DFT results

With rev-vdW-DF2, we obtain for the band of the bend of CH bonded to two C and Hf (the 5th highest in wavenumber of 6 such; 2 modes per cell) at the reacting site before the step O-H* + (O)2Hf(C5H5)(NMe2)* → (O)3Hf(C5H5)* + HNMe2 (earlier: HfCp(NMe2)3 binds at O-H and loses NMe2 as HNMe2, then the grafted group loses NMe2 as HNMe2 to another O-H) on amorphous SiO2 surface model (OH coverage = 4.1 nm⁻²) (in-plane cell area of 1.5 nm²) (remark: such values missed their lab check in r2SCAN+rVV10; one small patch, and a learned potential made the glass) an intensity-weighted mean harmonic frequency of 896 cm^-1.